Calculated properties

W3Au in Fm-3m by PET-OMat-S (machine-learned potential) (remark: doubtful: the cell and its end members may not have kept one structure) → enthalpy of mixing ΔH_mix with respect to pure Im-3m tungsten and Im-3m gold 528.7 meV atom⁻¹
diberyllium boride, (111)-oriented film, approx. thickness 11 Å, Mn instead of the outermost Be by DFT (PBEsol) → work function 3.9 eV
carbon in Fmmm, orthorhombic, 2D form, 2L by LAK → computed E_g 0.0 eV [experiment: C (graphene, P6/mmm): band gap 0.26 eV (film, epitaxial monolayer on SiC, substrate-induced gap)]
GaPt2Sb (100) surface in Pmn21, orthorhombic, film thickness 5.7 Å by DFT (PBE) (remark: doubtful: it includes the strain energy of another functional's geometry) → specific surface energy 1.0 J m-2
monoclinic copper germanium sulfide (010) surface, film thickness 11.1 Å by DFT (PBEsol) → IP 5.1 eV
ordered Ta0.5Nb0.5N in P321, trigonal by PET-OMAD-S (machine-learned potential) → Voigt–Reuss–Hill shear modulus 163.6 GPa, isotropic Young's modulus in the Voigt–Reuss–Hill (VRH) scheme 411.5 GPa, C11 460.7 GPa, C12 209.4 GPa, C13 151.6 GPa, C33 605.1 GPa
PtSe2Te2Ti in Pm, monoclinic, neutral native Ti interstitial (Ti_i), simulation box of 24 atoms by rev-vdW-DF2 → electronic DOS in a window of about ±0.4 eV centered on the Fermi energy 0.380 states/eV per atom
AuIn2 (100) surface in P4/nmm, tetragonal, film thickness 5.3 Å by r2SCAN+rVV10 → work function 4.2 eV